Computed values

crystal & space group & case & theory & remark & result \\
\hline
HfO2 with the monoclinic P21/c structure, Gd acceptors on 12.5% of the cation sublattice, O-site vacancies (3.12%) providing charge compensation & - & coherent with the (001) plane of the polar phase at 0% biaxial strain, in its own most stable orientation, one SQS supercell (Hf28Gd4O62) & HSE06 on r2SCAN+rVV10 geometries & not checked against measurements & energy relative to the polar Pca21 film -27.2 meV per formula unit \\
glassy Al3O3N & - & reaction Al-O + HCl → Al-Cl + H-O of one molecule with one Al-O bond, at one 1.83 Å bond picked as typical, with the attacked Al bonded to 4 O and 1 N, and the leaving O to 3 Al at angles of 114° and 129° to the bond, in the product & r2SCAN+rVV10 & a learned potential made the glass; other bonds change too; the molecule falls apart with no barrier; the attacked bond doesn't fully break & distance from the attacked Al to the leaving O 2.08 Å; distance from the attacked Al to the molecule's Cl 2.77 Å; distance from the molecule's Cl to the transferred H 1.92 Å; distance from the leaving O to the transferred H 1.00 Å \\
WO2Cl2* dissociation to WO2Cl* + Cl* on the (112) face of Si-terminated tetragonal WSi2 carrying 4.0 N(CH3)2 per nm² & - & cell cross-section 1.24 nm^2 & harmonic transition-state theory on optB88-vdW//rev-vdW-DF2 & the same calculation in rev-vdW-DF2 missed its lab check on clean surfaces' barriers; the saddle has no imaginary mode on a rigid slab; the surface itself rearranges; the layer rearranges into a higher form than its reference, and a lower one may exist; any barrier to entering the layer is left out; may be too fast, as any rise to the separated fragments isn't counted & log10 of the reaction probability per collision from the gas (300 °C, if the layer doesn't block it) -0.1 \\
gas-phase protolysis MoCp2Cl2 + CH3OH → Mo(CH3O)CpCl2 + CpH & - & - & transition-state theory with Eckart tunneling on PW6B95-D3(BJ)//ωB97X-D3(BJ) & the same calculation in ωB97M-V missed its lab check on rates; needs a change of spin, so may be far slower; another path, which needs no crossing of spins, may set the rate & log10 of the rate constant in cm³ molecule⁻¹ s⁻¹ (100 °C, triplet path, high-pressure limit) -30.0; log10 of the rate constant in cm³ molecule⁻¹ s⁻¹ (200 °C, triplet path, high-pressure limit) -26.7; log10 of the rate constant in cm³ molecule⁻¹ s⁻¹ (300 °C, triplet path, high-pressure limit) -24.5; log10 of the rate constant in cm³ molecule⁻¹ s⁻¹ (400 °C, triplet path, high-pressure limit) -22.9 \\
magnesium aluminate spinel & Fd-3m, #227 & Mn_i & r²SCAN & a lower state may be missing & unpaired electrons (charge +4) 3; unpaired electrons (charge +3) 4; unpaired electrons (charge +2) 5; unpaired electrons (charge +1) 4; unpaired electrons (charge 0) 3; local moment on the Mn atom (charge +4, in its PAW sphere) 2.85 μB \\
iridium monosilicide & Pnma, #62 & Zn impurity, chemical potentials bounded by the elemental phases or spontaneous vacancy formation, competing compounds not considered & PBEsol on r2SCAN geometries & the same calculation in r2SCAN missed its lab check & equilibrium activation energy of diffusion by Si vacancies, from its most stable site (Ir-rich) 3.01 eV; equilibrium activation energy of diffusion by Si vacancies, from its most stable site (Si-rich) 6.60 eV \\
Ga-Zn-O in the amorphous phase (Ga:Zn at. ratio 1:1) & - & nearest metal to an H on metal at an O vacancy holding one H (charge -1; with two electrons trapped on metals) & HSE06 ΔSCF on r2SCAN geometries & not checked against measurements; a learned potential made the glass; without the cell's charged background, about 0.2 eV higher per unit of positive charge; some sites may ionize in a larger cell; some sites aren't minima in HSE06; some sites include a lasting rearrangement of the glass & core-level Zn 2p binding-energy shift (relative to its element's mean in the defect-free film, mean over 11 sites where that is Zn) -0.05 eV; core-level Zn 2p binding-energy shift (relative to its element's mean in the defect-free film, lowest of 11 sites where that is Zn) -0.49 eV; core-level Zn 2p binding-energy shift (relative to its element's mean in the defect-free film, highest of 11 sites where that is Zn) 0.53 eV \\
originally adsorbate-free Si(100) with buckled dimer rows in p(2×2) order, with 6.8 I nm⁻² added by adsorption & - & removal of one surface atom as SiI4(g), 1.18 nm^2 surface supercell & r2SCAN+rVV10 & not checked against measurements; an upper bound & removal energy (at the easiest site found, with any ligands taken from the surface) 6.04 eV \\